Computed values

HfTe2 [P-3m1] was studied in PBE+D3(BJ), where its lowest optical phonon at the zone centre (negative if imaginary) equals 102.6 cm⁻¹.

Within PBE, MoMnNi2 [P4/mmm] (remark: not the ground state) is found to have a lowest optical phonon at the zone centre (negative if imaginary) of 141.6 cm⁻¹.

CrVF6Cl2 [Fm-3m] was studied in PET-OMat-S (machine-learned potential), where its lowest optical phonon at the zone centre (negative if imaginary) equals 95.85 cm⁻¹.

marcasite-type RuSb2 [Pnnm] was studied in vdW-DF-C09, where its lowest optical phonon at the zone centre (negative if imaginary) equals 88.94 cm⁻¹.